Computed values

| crystal | symmetry | system | functional | remark | E$_f$ [eV/atom] | measured |
|---|---|---|---|---|---|---|
| NiTi2Te4 | C2/m | - | vdW-DF-C09 | - | -0.55 | - |
| SnSe | P-6m2, No. 187 | - | MS1 | - | -0.22 | SnSe (Pnma): formation enthalpy -21.7 kcal/mol, or -0.471 eV/atom (298 K, hot-zone calorimetry) |
| VSi$_2$C$_3$ | Cmc2$_1$, No. 36 | ordering with Cmc21 symmetry, 56% of pairs unlike | SevenNet-l3i5 (machine-learned potential) | - | -0.03 | - |
| SrAl$_2$P$_2$ | P6$_3$/mmc, No. 194 | - | LDA | doubtful: it includes the strain energy of another functional's geometry | -0.75 | - |